Computed values

- *Al(CH$_2$CHCH$_2$)(CH$_3$)$_2$ → *Al(CH$_2$CHCH$_2$)(CH$_3$) + *CH$_3$ on the Al-terminated (100) facet of NiAl: RPBE//rev-vdW-DF2 (remark: this method puts whole depositions too far uphill) reaction energy (each species adsorbed separately) -0.51 eV
- amorphous mixed oxide of indium, gallium and zinc in the atomic proportions 1:1:4, O atom (bonded to 1 In, 1 Ga and 1 Zn at 1.81 to 2.17 Å), non-defective cell, melt-quench realization 5: r2SCAN (remark: such values missed their lab check; a learned potential made the glass) quadrupole coupling C_Q of ¹⁷O 4.67 MHz, field-gradient asymmetry η 0.00
- amorphous oxide of In and Zn in the atomic ratio 1:2, mean spectrum of 8 random O atoms, quenched sample no. 6, free of defects, convolved with a 1 eV broadening function, energies calibrated on the observed peak of ZnO: r2SCAN with a full core hole (remark: such values missed their lab check; a learned potential made the glass) onset of the O K-edge absorption (where the cross-section reaches 0.25 Mb) 531.69 eV, centroid of the O K-edge absorption (over 528 to 548 eV) 538.38 eV, peak energy of the O K-edge absorption (1st of 2 peaks) 533.8 eV, peak energy of the O K-edge absorption (2nd of 2 peaks) 537.5 eV
- AlN, K at the Al position (KAl), charge -1, spin 1/2, about Cs symmetry, nucleus: Al with 4 N at 1.87 to 1.90 Å, 4.48 Å from the atom with the most spin, mean of 2 alike: PBEsol on HSE06 geometries net spin on the atom (in its Voronoi cell) 0.005 electrons
- ZnO, defect pair of Si at the Zn position and Ag at the Zn position (SiZn–AgZn), charge +2, spin 1/2, about C1 symmetry, nucleus: Ag with 3 O at 2.06 to 2.13 Å, part of the defect and with the most spin: r2SCAN on HSE06 geometries net spin on the atom (in its Voronoi cell) 0.345 electrons
- amorphous InGaZnO$_4$ with 6.9 OH/nm², gain peak (mostly the O-H stretch of OH bonded to Ga) in the infrared difference spectrum (after less before, reacting groups only, field normal to the surface, 20 cm-1 line width) of the step O-H* + SiMe3(NMe2) → O-SiMe3* + HNMe2, in-plane cell area of 1.2 nm²: r2SCAN+rVV10 (remark: not checked against measurements; one small patch, and a learned potential made the glass; the product may have lower forms) infrared intensity gained (per cell, as that of one line of the same height) 2.0 km/mol
- Ti diffusion along the coincidence interface of Ru(0001) with Ta-terminated WC-type TaN(0001), 16:13 supercell match, relative rotation 13.9°, with the strain (2.2% and 2.2%) applied to TaN: PBEsol (remark: the same calculation in r2SCAN missed its lab check; an idealized interface) migration barrier of the pair of substitutional Ti and a vacancy on Ru sites (along [2-1-10]) 2.45 eV, migration barrier of the pair of substitutional Ti and a vacancy on Ru sites (along [01-10]) 2.45 eV
- GaP, defect pair of Mg at the Ga position and Mg at the Ga position (MgGa–MgGa), charge -1, spin 1/2, about C2v symmetry, nucleus: Mg with 4 P at 2.45 to 2.49 Å, part of the defect, 2.49 Å from the atom with the most spin, mean of 2 alike: HSE06 (remark: probably depends on the cell's size; the isotropic part lacks core polarization) isotropic ²⁵Mg hyperfine coupling a 3.30 MHz, axial ²⁵Mg hyperfine coupling b (A∥ = a + 2b) -1.08 MHz
- Pt (space group No. 225), diffusion of interstitial He: r2SCAN+rVV10 + harmonic transition-state theory on rescaled r2SCAN geometries and vibrations (remark: not checked against measurements; run without spin, though r2SCAN would give the crystal moments; in at least one functional the barrier is too small to resolve; rough, as the barrier is comparable to kT; most of the impurity would be trapped at vacancies, so a measured diffusivity would be lower) log10 of the diffusivity in m²/s (100 °C) -6.9, log10 of the diffusivity in m²/s (400 °C) -6.9, log10 of the diffusivity in m²/s (800 °C) -6.9, activation energy of diffusion (Arrhenius slope at 400 °C) 0.01 eV, log10 of the diffusion prefactor D0 in m²/s (400 °C) -6.9
- H$_3$O⁺-mediated acid hydrolysis of Si(OH)$_3$-F at the silicon–fluorine bond in aqueous media, 6 added explicit waters, c(etchant) = 1 mol/L, along the associative path: ωB97M-V/SMD//B3LYP-D4 (remark: this method missed its lab check; the change with temperature is unreliable; probably too high, as the hydronium must stay beside the bond) Gibbs energy barrier at 80 °C (largest rise from the reactants or any minimum reached first) 89.6 kJ/mol, log10 of the Eyring rate per bond in s⁻¹ (80 °C, 1 mol/L of etchant) -0.4, Gibbs energy barrier at 160 °C (largest rise from the reactants or any minimum reached first) 107.9 kJ/mol, log10 of the Eyring rate per bond in s⁻¹ (160 °C, 1 mol/L of etchant) -0.1
- bare, unpassivated (001) surface of the monoclinic polymorph of HfO$_2$, surface O atom (bonded to 2 Hf, and to Hf of the adsorbate; 0.1 Å above the adsorbate-free surface's top heavy atom) beside intact adsorbed HfCl4, 0.95 nm⁻² coverage: r2SCAN ΔSCF on r2SCAN+rVV10 geometries (remark: its lab check passed, but had no case like this; the surface is metastable, as it has a lower form; partly dissociated, with a bond stretched by over 18%; a bond of the surface opens) core-level O 1s binding energy (from the vacuum level of the adsorbate-free surface, calibrated to one measured line) 535.59 eV, core-level O 1s binding-energy shift (relative to the substrate's own line) -0.45 eV, initial-state part of the O 1s shift (relative to the substrate's own line) -0.43 eV, final-state (screening) part of the O 1s shift (relative to the substrate's own line) -0.02 eV
- monoclinic ZrO$_2$ (space group No. 14), defect pair of Ge at the Zr position and C at the O position (GeZr–CO), charge +1, spin 1/2, on the O site with 4 Zr at a mean 2.21 Å, about C1 symmetry, nucleus: O with 3 Zr at 2.09 to 2.18 Å, 2.73 Å from the atom with the most spin: DD-PBE0 on HSE06 geometries (remark: this charge is never the stable one) isotropic ¹⁷O hyperfine coupling a -10.6 MHz, axial ¹⁷O hyperfine coupling b (A∥ = a + 2b) -3.11 MHz, quadrupole coupling eQVzz/h of ¹⁷O -1.13 MHz, net spin on the atom (in its Voronoi cell) 0.021 electrons
- SiCH3 on NbSi2(10-12) with Si termination and an C precoverage of 9.8 per nm², 1.53 nm² cell: rev-vdW-DF2 (remark: the surface itself rearranges; the layer rearranges into a lower form than its reference; the search may have missed a lower arrangement of the layer; may include a further rebuilding of the surface; the layer is metastable) net Bader charge on the adsorbate 0.23 e, work function change on adsorption -0.42 eV, highest harmonic wavenumber of the adsorbate 3034 cm-1
- hydrogen interstitial defect in amorphous In-Sn-Zn oxide of metal composition In:Sn:Zn = 4:1:1, averaged over samples: HISS (remark: a learned potential made the glass; the activation energy is too high, to judge by measurements on In-Ga-Zn oxides) long-range migration barrier from the deepest site (charge +1) 1.46 eV
- amorphous mixed oxide of indium, gallium and zinc in the atomic proportions 1:4:1, Zn atom (bonded to 4 O at 1.91 to 2.33 Å), non-defective cell, melt-quench realization 3: HSE06 on r2SCAN geometries (remark: such values missed their lab check; a learned potential made the glass) quadrupole coupling C_Q of ⁶⁷Zn -44.2 MHz
- reaction Ru(PhEt)(chd)(g) + 28 H2O(g) → Ru(s) + 14 CO2(g) + 37 H2(g), PhEt: ethylbenzene, chd: 1,3-cyclohexadiene: ωB97M-V with measured sublimation enthalpies (remark: this method missed its lab check) reaction enthalpy at 298 K 11.47 eV
- substitutional tungsten (W_Ga) with additional fluorine near the a-HfO$_2$/a-InGaZnO$_4$ heterointerface, at a depth of 2.8 Å in amorphous InGaZnO$_4$ from interface 1: r2SCAN (remark: one site in one model; a lower state of another sort isn't counted; its depth differs with its charge; not checked against measurements) binding energy (positive if bound) relative to a free F atom (Fermi level at the VBM of amorphous InGaZnO4) 2.51 eV, binding energy (positive if bound) relative to a free F atom (Fermi level at mid-gap of amorphous InGaZnO4) 3.27 eV, binding energy (positive if bound) relative to a free F atom (Fermi level at the CBM of amorphous InGaZnO4) 4.02 eV
- α-cristobalite SiO$_2$(101) surface with 4.9 single silanol groups per nm², Cl atom (in BCl; bonded to B; accepting an H bond from O) of the adsorbed product of the step O-H* + O-BCl2* → (O)2BCl* + HCl (earlier: BCl3 binds at O-H and loses Cl as HCl), 0.61 nm⁻² coverage: PBEsol ΔSCF on r2SCAN+rVV10 geometries (remark: its lab check passed, but had no case like this; the product may have lower forms) core-level Cl 2p3/2 binding energy (from the vacuum level of the adsorbate-free surface, calibrated to one measured line) 205.84 eV
- amorphous In-Zn oxide (In:Zn = 1:5), Zn atom (bonded to 4 O; 2.93 Å from the defect) at interstitial H (charge -1; as a hydroxyl; nearest metals Zn at 2.4 Å, Zn at 2.6 Å, Zn at 2.7 Å, Zn at 2.9 Å and Zn at 3.0 Å): LAK on r2SCAN geometries (remark: such values missed their lab check; a learned potential made the glass; it may ionize in a larger cell; metals trap two of the electrons, and in HSE06 such forms are almost never as stable as charge +1) quadrupole coupling C_Q of ⁶⁷Zn -26.6 MHz
- gaseous RhO(C2H4)2(acac), acac: acetylacetonate: ωB97X-D3(BJ) dipole moment 2.80 D
- amorphous oxide of In and Zn in the atomic ratio 1:3, Zn atom (bonded to 3 O; to 4 O without the defect; 2.48 Å from the defect) at an O vacancy (charge 0; the missing O was bonded to 1 In and 3 Zn; nearest metals In at 1.7 Å, Zn at 1.8 Å, Zn at 2.1 Å, Zn at 2.5 Å and In at 3.3 Å): r2SCAN (remark: not checked against measurements; a learned potential made the glass; it may ionize in a larger cell; with the core hole its sign may differ) initial-state Zn 1s binding-energy shift (relative to its element's mean in the defect-free film) 0.50 eV, initial-state Zn 1s binding-energy shift (relative to the same atom without the defect) 0.71 eV
- α-Al$_2$O$_3$ with a hydroxylated (0001) facet carrying terminal OH at 5.1 nm⁻² and bridged OH at 5.1 nm⁻², O atom (bonded to H and C; accepting an H bond from O, donating an H bond to O) of intact adsorbed acetylacetone (enol), 0.73 nm⁻² coverage: PBEsol ΔSCF on r2SCAN+rVV10 geometries (remark: not checked against measurements; a bond of the surface opens) core-level O 1s binding-energy shift (relative to O bonded to H and C in gaseous Hacac) 0.64 eV
- an SnS-type monolayer of PbSnSe2 (Sn and Se above, Pb and Se below), lowest form kept from a search in a 2×2 cell, on the polar form's lattice, space group P1: r2SCAN+rVV10 (remark: not checked against measurements; only roughly relaxed, and may have returned to the polar or another known form) energy relative to the polar form 3.00 meV per 4-atom cell, magnitude of the electrostatic potential step across it 0.65 V, thickness between its outer atomic planes 2.85 Å
- Se-substituted 4H-SiC (P63mc, 2.78% of C atoms replaced, dopant density 1.3×10²¹ cm⁻³), ordered neutral dopants, h site next to 4 Si, undoped-host r2SCAN lattice, site symmetry Cs, no SOC: LAK on r2SCAN geometries (remark: not checked against measurements; another form is close in energy, and other methods may prefer it) shift of the valence band edge on doping (aligned at the host's cores) 0.009 eV, spectral weight kept by the valence band edge 91 %, share of the valence band edge on Se 7.3 %